Calculated properties

## amorphous InGaZnO4 of low density (5.24 g/cm³), Ga atom (bonded to 4 O at 1.83 to 1.89 Å), defect-free, quenched sample 2
HSE06 on r²SCAN geometries results
remark: such values missed their lab check; a learned potential made the glass
⁷¹Ga QCC (C_Q): 11.9 MHz

## amorphous oxide of Ga and Zn in the atomic ratio 5:1, Ga atom (bonded to 4 O; 2.27 Å from the defect) at an O vacancy (charge +2; the missing O was bonded to 3 Ga; nearest metals Ga at 2.3 Å, Ga at 2.3 Å, Ga at 2.6 Å, Ga at 2.8 Å and Ga at 3.5 Å)
HSE06 on r²SCAN geometries results
remark: such values missed their lab check; a learned potential made the glass
⁷¹Ga QCC (C_Q): 41.4 MHz

## amorphous In-Ga-Zn-O (In:Ga:Zn = 1:3:6), Ga atom (neighbours O at 1.89, 1.90, 1.94 and 2.08 Å; H at 1.64 Å; nearest metal Zn at 2.76 Å; 1.64 Å from the defect) at interstitial H (charge -1; as H on metal; nearest metals Ga at 1.6 Å, Zn at 1.9 Å, Ga at 2.5 Å, Zn at 3.2 Å and Zn at 3.5 Å)
r2SCAN meta-GGA results
remark: such values missed their lab check; a learned potential made the glass; usually not the lowest form at this charge
⁷¹Ga QCC (C_Q): 23.5 MHz
EFG asymmetry parameter η: 0.63

## am-Ga2O3, Ga atom (bonded to 5 O at 1.82 to 2.23 Å), defect-free, quenched sample 1
HSE06 on r²SCAN geometries results
remark: such values missed their lab check; a learned potential made the glass; the sign means little, as η is near 1
⁷¹Ga QCC (C_Q): -11.7 MHz

## amorphous In-Ga-Zn-O (In:Ga:Zn = 2:2:1), Ga atom (bonded to 4 O at 1.81 to 1.91 Å) (the lower in coupling of 2 such), defect-free, quenched sample 8
LAK on r²SCAN geometries results
remark: such values missed their lab check; a learned potential made the glass
⁷¹Ga QCC (C_Q): -22.9 MHz

## amorphous In-Ga-Zn-O (In:Ga:Zn = 1:2:1), Ga atom (bonded to 5 O at 1.85 to 2.09 Å) (the lower in coupling of 2 such), defect-free, quenched sample 2
HSE06 on r²SCAN geometries results
remark: such values missed their lab check; a learned potential made the glass
⁷¹Ga QCC (C_Q): -15.6 MHz

## amorphous In-Ga-Zn-O (In:Ga:Zn = 1:3:2), Ga atom (bonded to 5 O; to 4 O without the defect; 2.78 Å from the defect) at an O vacancy (charge +2; the missing O was bonded to 1 In, 1 Ga and 1 Zn; nearest metals Zn at 2.4 Å, In at 2.5 Å, Ga at 2.8 Å, Zn at 3.1 Å and Zn at 3.3 Å)
r2SCAN meta-GGA results
remark: such values missed their lab check; a learned potential made the glass
⁷¹Ga QCC (C_Q): 33.3 MHz
EFG asymmetry parameter η: 0.07

## amorphous In-Ga-Zn-O (In:Ga:Zn = 3:1:1), Ga atom (bonded to 4 O at 1.81 to 1.91 Å), defect-free, quenched sample 3
LAK on r²SCAN geometries results
remark: such values missed their lab check; a learned potential made the glass
⁷¹Ga QCC (C_Q): 16.6 MHz

## amorphous In-Ga-Zn oxide (In:Ga:Zn = 2:1:1), Ga atom (neighbours O at 1.83, 1.86 and 1.95 Å; H at 1.57 Å; nearest metal In at 3.02 Å; 1.57 Å from the defect) at interstitial H (charge -1; as H on metal; nearest metals Ga at 1.6 Å, Zn at 2.4 Å, In at 2.7 Å, In at 3.3 Å and In at 3.3 Å)
r2SCAN meta-GGA results
remark: such values missed their lab check; a learned potential made the glass; usually not the lowest form at this charge
⁷¹Ga QCC (C_Q): -27.6 MHz
EFG asymmetry parameter η: 0.75

## amorphous oxide of In and Ga in the atomic ratio 1:1, Ga atom (bonded to 4 O at 1.83 to 1.87 Å), defect-free, quenched sample 4
HSE06 on r²SCAN geometries results
remark: such values missed their lab check; a learned potential made the glass
⁷¹Ga QCC (C_Q): 9.4 MHz